{"formula": "[Ta(H₂P₂O₇)(OH)₃(H₂O)] species in an aqueous medium", "case": "distorted octahedral, singlet, ligand bound by 2 phosphoryl O, protonated at phosphoryl O ×2; ligand, in any protonation state: pyrophosphate", "xc": "ωB97M-V/SMD//B3LYP-D4 with no outer waters", "lowest Wiberg bond order from Ta to the ligand's phosphoryl O": 0.53, "highest Wiberg bond order from Ta to the ligand's phosphoryl O": 0.55, "min. Ta–O(hydroxo) Wiberg bond order (WBO)": 0.99, "maximum Ta–OH Wiberg bond index": 1.01, "Wiberg bond index (WBI) of the Ta–water bond": 0.34}